When trigonal Ba2MgH6 (space group P-3m1) is calculated with DFT (PBEsol), the formation energy is -0.5 eV per atom. When tetragonal V2MoRu (space group P4/mmm) is calculated with DFT (r2SCAN), the elastic Debye temperature is 507.4 K. We ran DFT (PBEsol) on orthorhombic LaAu2Pt3 (space group Cmmm) and found that its formation energy is -0.6 eV per atom. We ran DFT (r2SCAN) on orthorhombic La2AlSn (space group Amm2) and found that its density of states within about 0.2 eV of the Fermi level is 0.944 states/eV per atom and its mean Fermi velocity is 2.409 10⁵ m/s.